Calculated properties

Formula & Space group & System & Theory & Remark & Result \\
\hline
W & Im-3m & Cl trapped at a vacancy, Cl next to 9 W & RPBE on rescaled r2SCAN geometries & not checked against measurements & interstitial Cl–vacancy binding energy without zero-point correction (positive = attractive) 7.00 eV; vacancy trap binding energy for the chlorine interstitial (attraction positive, r2SCAN ZPVE included) 7.05 eV \\
Al1 Ir1 & Pm-3m & Cl bound to the Ir vacancy, Cl next to 8 Al and 1 Ir & r2SCAN+rVV10 on rescaled r2SCAN geometries & not checked against measurements; the real crystal is probably full of vacancies, unlike this ideal one; the small cell strains the interstitial, raising its energy & interstitial Cl–vacancy binding energy without zero-point correction (positive = attractive) 4.75 eV; vacancy trap binding energy for the chlorine interstitial (attraction positive, r2SCAN ZPVE included) 4.79 eV \\
Ru2Al3 & I4/mmm & Cl trapped at a vacancy of Ru, Cl next to 4 Ru and 5 Al, one Al atom moved from its own site to a site of Ru & RPBE on rescaled r2SCAN geometries & not checked against measurements & interstitial Cl–vacancy binding energy without zero-point correction (positive = attractive) 2.76 eV; vacancy trap binding energy for the chlorine interstitial (attraction positive, r2SCAN ZPVE included) 2.78 eV \\
NiSi & Pnma & Cl trapped at a vacancy of Si, Cl next to 6 Ni & DFT-r2SCAN & not checked against measurements; the small cell strains the interstitial, raising its energy & interstitial Cl–vacancy binding energy without zero-point correction (positive = attractive) 3.93 eV; vacancy trapping energy of interstitial chlorine with zero-point correction (positive when trapping is favorable) 3.92 eV \\
Pd & Fm-3m & Cl–vacancy complex, Cl next to 12 Pd & RPBE on rescaled r2SCAN geometries & not checked against measurements; run without spin, though r2SCAN would give the crystal moments & interstitial Cl–vacancy binding energy without zero-point correction (positive = attractive) 2.82 eV; vacancy trap binding energy for the chlorine interstitial (attraction positive, r2SCAN ZPVE included) 2.86 eV \\
Al1 Sc1 & Pm-3m & Cl bound to the Al vacancy, Cl next to 1 Al and 4 Sc & DFT-r2SCAN & not checked against measurements & interstitial Cl–vacancy binding energy without zero-point correction (positive = attractive) 2.10 eV; vacancy trapping energy of interstitial chlorine with zero-point correction (positive when trapping is favorable) 2.11 eV \\
Al1 Rh1 & Pm-3m & Cl bound to the Al vacancy, Cl next to 8 Rh and 6 Al & PBEsol on rescaled r2SCAN geometries & not checked against measurements; the small cell strains the interstitial, raising its energy & interstitial Cl–vacancy binding energy without zero-point correction (positive = attractive) 4.53 eV; vacancy trap binding energy for the chlorine interstitial (attraction positive, r2SCAN ZPVE included) 4.57 eV \\
PtAl2 & Fm-3m & Cl trapped at a vacancy of Al, Cl next to 4 Pt and 6 Al & PBEsol on rescaled r2SCAN geometries & not checked against measurements; a lower, broken-up form of the interstitial isn't counted & interstitial Cl–vacancy binding energy without zero-point correction (positive = attractive) 2.57 eV; vacancy trap binding energy for the chlorine interstitial (attraction positive, r2SCAN ZPVE included) 2.57 eV \\
Al3 Sc1 & Pm-3m & Cl bound to the Sc vacancy, Cl next to 12 Al & DFT-r2SCAN & not checked against measurements & interstitial Cl–vacancy binding energy without zero-point correction (positive = attractive) 2.54 eV; vacancy trapping energy of interstitial chlorine with zero-point correction (positive when trapping is favorable) 2.55 eV \\
Al3 Ti1 & I4/mmm & Cl bound to the Al vacancy, the lowest of the inequivalent Al sites, Cl next to 4 Ti and 8 Al & DFT-r2SCAN & not checked against measurements & interstitial Cl–vacancy binding energy without zero-point correction (positive = attractive) 4.93 eV; vacancy trapping energy of interstitial chlorine with zero-point correction (positive when trapping is favorable) 4.95 eV \\
Al1 Ni3 & Pm-3m & Cl bound to the Al vacancy, Cl next to 12 Ni & DFT-r2SCAN & not checked against measurements; run without spin, though r2SCAN would give the crystal moments; the small cell strains the interstitial, raising its energy & interstitial Cl–vacancy binding energy without zero-point correction (positive = attractive) 3.81 eV; vacancy trapping energy of interstitial chlorine with zero-point correction (positive when trapping is favorable) 3.85 eV \\
Rh & Fm-3m & Cl–vacancy complex, Cl next to 12 Rh & r2SCAN+rVV10 on rescaled r2SCAN geometries & not checked against measurements; the small cell strains the interstitial, raising its energy & interstitial Cl–vacancy binding energy without zero-point correction (positive = attractive) 4.62 eV; vacancy trap binding energy for the chlorine interstitial (attraction positive, r2SCAN ZPVE included) 4.67 eV \\